formula & space group & system & method & remark & result \\
\hline
wurtzite ZnO & P63mc & Ag on Zn's site next to Sn on Zn's site, charge +2, spin 1/2, about C1 symmetry, nucleus: Zn with 4 O at 1.96 to 1.98 Å, 3.44 Å from the atom with the most spin & PBEsol on HSE06 geometries & - & ⁶⁷Zn quadrupolar coupling constant C$_{Q}$ 2.24 MHz; spin density integrated over the atom's Voronoi cell 0.009 electrons \\
pristine β-Si$_{3}$N$_{4}$(0001) & - & F atom (in C2F3; bonded to C; F-C 1.37 Å; one of 2 alike) of reacted hexafluorobutadiene (split into C2F3 (on N and Si), C2F2 (on N and Si) and F (on Si)), coverage 0.67 per nm² & r²SCAN ΔSCF on r²SCAN+rVV10 geometries & its lab check passed, but had no case like this; the surface is metastable, as it has a lower form; other products may be lower; less sure, as electrons probably drifted into a level that the hole pulls down & E$_{B}$(F 1s) (adsorbate-free surface E$_{vac}$ = 0, calibrated to one experimental line) 692.09 eV \\
a-SiO$_{2}$ with 2.1 OSiMe3/nm² and 2.1 OH/nm² & - & etch step (*O)3Si(OSi(CH3)3) + HF(g) + NH3(g) → (*O)3SiF + NH3(g) + Si(CH3)3(OH)(g) (HF replacing OSi(CH3)3, with NH3 as the proton's relay), at the Si that starts bonded to O at 1.59, O at 1.61, O at 1.65 and O at 1.65 Å, whose 1.59 Å bond breaks, 1.45 nm² cell & r²SCAN+rVV10 & not checked against measurements; one patch of a glass that a learned potential made; one site of one small amorphous model & E(slab with both reactants co-adsorbed) − E(slab) − ΣE(isolated molecules) -1.55 eV; reaction energy from separated reactants to separated products 0.02 eV; ΔE$_{rxn}$ from isolated reactants to adsorbed products (before desorption) -0.78 eV; energy change on desorption of both gaseous product molecules 0.80 eV \\
monoclinic HfO$_{2}$ & P2$_{1}$/c, monoclinic & Sr dopant on a Hf site neighboring a W dopant on a Hf site, charge 0 & r2SCAN & such values missed their lab check, which had only other elements & Hf 4f binding energy shift from the defect-free crystal in the initial-state approximation, for one atom 4.5 Å from the defect centre (lower value of 2 site types at this distance) -0.09 eV; initial-state Hf 4f core-level binding energy shift relative to the pristine crystal for an atom 4.5 Å from the defect center (higher value of 2 inequivalent site types at that distance) 0.14 eV \\
O vacancy with added 2 F near the interface of SiO2 on relaxed Si0.25Ge0.75(001) & - & 0.0 Å into the amorphous SiO2 from interface 1 & r2SCAN & one site in one model; shallow levels aren't counted & charge state with the lowest formation energy at every Fermi level in the Si$_{0.25}$Ge$_{0.75}$ gap 0.00 e \\
molybdenum nitride MoN & Pnma, orthorhombic & C at a vacancy trap on the N sublattice, C next to 6 Mo, including the vacancy's formation, C taken from diamond, removed N referred to the pure element & r²SCAN+rVV10 on rescaled r²SCAN geometries & not checked against measurements; the defect's cell may have distorted, which slightly raises its energy & solution energy without ZPE correction 1.12 eV \\
iridium silicide IrSi & Pnma, orthorhombic & Br at a vacancy trap on the Ir sublattice, Br next to 6 Si and 1 Ir & r2SCAN & - & minimum Br-Si distance 2.37 Å; minimum Br-Ir distance 2.45 Å; off-center displacement of Br from the vacancy at the nearest ideal Ir site 0.59 Å \\
a-GaZnO (Ga:Zn = 1:5) & - & Ga atom (bonded to 4 O; 3.23 Å from the defect) at interstitial H (charge +1; as a hydroxyl; nearest metals Zn at 2.4 Å, Ga at 2.5 Å, Zn at 2.6 Å, Zn at 2.6 Å and Zn at 2.8 Å) & r2SCAN & not checked against measurements; a learned potential made the glass; includes a lasting rearrangement of the glass; without the cell's charged background, about 0.2 eV higher per unit of positive charge; with the core hole its sign may differ & initial-state Ga 1s core-level binding energy shift relative to the Ga average in the defect-free film -0.31 eV; initial-state Ga 1s core-level binding energy shift relative to the same atom in the defect-free structure 0.25 eV \\